With PBEsol, we obtain for ScZr₄NbSi₄ [#83] (remark: without LO-TO splitting) a top optical phonon of 421 cm-1.
Calculations on Rb₃Cr₃TeS₅ [#8] with PBEsol+DMFT yield a largest lasting moment of a d shell in the paramagnet of 3.204 μB and a largest instantaneous moment of a d shell of 3.401 μB.
With PBEsol, we obtain for Mo4AlGeC2 [P-6m2] a bulk modulus of 213 GPa.
Calculations on Re4S5Se3 [Cm] with MVS (remark: doubtful: the cells may differ in a second way, such as a distortion that only some of them made, so their differences needn't come from the stated change) yield a density of states within about 0.4 eV of the Fermi level of 0.252 states/eV per atom.
With PET-MAD-S 1.6 (machine-learned potential), we obtain for Ga2Al2N3P [Cmm2] (+1.5% biaxial strain in the (001) plane) a lowest optical phonon at the zone centre (negative if imaginary) of 158.6 cm⁻¹.
With r²SCAN+D3(BJ), we obtain for Zr₃S₅Te [#156] (+3% uniaxial strain along [11-20]) a lattice constant a of 3.726 Å, a lattice constant c of 17.97 Å, a density of 4.241 g/cm³, a mean distance to the nearest neighbour of 2.592 Å, a shortest distance from Te to its first shell of neighbours of 2.884 Å and a longest distance from Te to its first shell of neighbours of 2.917 Å.
Calculations on BeHg2Zn2Se5 [I-4m2] with PBEsol (remark: without LO-TO splitting) yield a top optical phonon of 469 cm-1.
Calculations on Hf₂PdGa [#225] with r²SCAN+SOC yield a density of states within about 0.2 eV of the Fermi level of 1.191 states/eV per atom.
With HISS+SOC, we obtain for SrHfP₂O₈ [#147] a volume of 13.9 Å³/atom.
Calculations on Ca2In4SiGe3 [Cm] with PET-MAD-S 1.6 (machine-learned potential) yield an energy of formation of -0.33 eV/atom.
With rVV10, we obtain for Sc4O4IBr3 [Cm] (remark: doubtful) a hole mass (harmonic mean over directions) of 0.758 m_e.
With TPSS, we obtain for ordered Cd₀.₂₅Hg₀.₇₅Te [#215] (remark: doubtful: it includes the strain energy of another functional's geometry) an energy of mixing from CdTe and HgTe in the F-43m structure of 3.482 meV/atom.
With PET-OMAD-S+D3(BJ) (machine-learned potential), we obtain for InGa₅Te₃Se₃ [#8] (-1% uniaxial strain along [010]) a volume of 25.7 Å³/atom.
With PET-OMat-S (machine-learned potential), we obtain for NiAu₃Al₈ [#221] a lowest optical phonon at the zone centre (negative if imaginary) of 84.39 cm⁻¹.
Calculations on YAgSi [#186] with r²SCAN (remark: doubtful) yield a phonon-limited resistivity at 300 K of 49.5 μΩ cm.
With HSE06, we obtain for PdAgN₂ [#166] an energy of formation of 1.26 eV/atom.
With r²SCAN, we obtain for BaCaMg2 [P4/mmm] (remark: without LO-TO splitting) a top optical phonon of 182 cm-1.
Calculations on Ti₃Te₄ [#166] with r²SCAN+rVV10 yield an energy of formation of -0.69 eV/atom.
Calculations on IrPtO₄ [#65] with PBEsol yield a density of states within about 0.4 eV of the Fermi level of 0.540 states/eV per atom and a highest zone-centre vibration of the computed cell of 764.3 cm⁻¹.
With r²SCAN, we obtain for BaHfPb2O6 [P4mm] a lowest optical phonon at the zone centre (negative if imaginary) of -94.91 cm⁻¹.
Calculations on ScIn₂BN₄ [#12] with PBEsol yield a volume of 10.8 Å³/atom.
With HSE06, we obtain for ordered Ga₀.₇₅Al₀.₂₅P₀.₅As₀.₅ [#42] a volume of 21.6 Å³/atom.
With r²SCAN, we obtain for BaAuIn [#187] (on the lattice of BaPdIn) a calculated band gap of 0.00 eV.
Calculations on TiNiCuSi₂ [#119] (on the lattice of ZrNiCuSi2) with r²SCAN yield a calculated band gap of 0.00 eV.